Computed values

tetragonal CoLi2Sr2O2S2 (space group No. 139) | DFT (r2SCAN) (remark: doubtful: the cell isn't fully relaxed) | total magnetic moment per atom: 0.30 Bohr magnetons per atom